| formula | method | result |
|---|---|---|
| B for Si in plane 3 (site 1, with 4 Si as neighbours) at a contact of amorphous Ti0.50Si0.50 on Si, sample 14 | r²SCAN (VASP, relaxed) | E<sub>seg</sub> (bulk → site) -0.401 eV; ΔΦ<sub>Bn</sub> 0.358 eV; dopant-induced volume change -10.0 Å3 |
| O<sub>2</sub> on +8%-strained, adsorbate-free Zn(0001) | PET-MAD (a learned potential) | O<sub>2</sub> dissociation barrier height 0.00 eV; O<sub>2</sub> dissociative adsorption energy E<sub>ads</sub> -6.99 eV |
| oxygen on a monolayer of Cu on Rh on Ru(0001) at +3% strain | PET-MAD (a learned potential) | O adsorption energy at 1/4 ML coverage -3.06 eV; energy of adsorption of additional oxygen from 1/4 up to 1/2 monolayer coverage -2.18 eV; differential adsorption energy of oxygen on going from 1/2 to 1 monolayer -0.771 eV; ν<sub>⊥</sub>(O) at 1/4 ML 351 cm^-1 |
| B diffusion via the O–Si³⁺–O path in a-SiO<sub>2</sub> with an O vacancy (around site 2, ∠Si–O–Si = 115° and 119°) | PET-MAD (a learned potential) | ΔE of the hop -0.662 eV; activation energy for migration 1.89 eV |
| O adsorbed on monolayer Ni on Ru(0001) | r²SCAN (VASP) | O adsorption energy at 1/4 ML coverage -2.95 eV; energy of adsorption of additional oxygen from 1/4 up to 1/2 monolayer coverage -2.02 eV; differential adsorption energy of oxygen on going from 1/2 to 1 monolayer -0.993 eV; change in work function at a coverage of 1/4 monolayer 0.41 eV; ν<sub>⊥</sub>(O) at 1/4 ML 416 cm^-1 |
| oxygen on -2%-strained Sc_ML/Zr(0001) | r²SCAN (our DFT code, free layers: 2, k points: 12, layers: 4) | O adsorption energy at 1/4 ML coverage -6.36 eV; change in work function at a coverage of 1/4 monolayer -0.31 eV |
| Σ3(112) grain boundary in W with C at interstitial site 1 | r²SCAN (our DFT code, relaxing) | E<sub>seg</sub> per defect -1.78 eV; excess volume per unit grain boundary area 0.445 Å; specific resistance γ<sub>R</sub> 1.696 fΩ m² |
| indium interstitial at site 2, surrounded by 3 Ge and 4 Si atoms, in an amorphous Ti<sub>0.50</sub>(Si,Ge)0.50 contact layer on Si<sub>0.5</sub>Ge<sub>0.5</sub> (sample 15) | r²SCAN (VASP, relaxed, spin orbit: False) | E<sub>seg</sub> (bulk → site) -0.926 eV; ΔΦ<sub>Bn</sub> -0.204 eV; dopant-induced volume change 9.22 Å3 |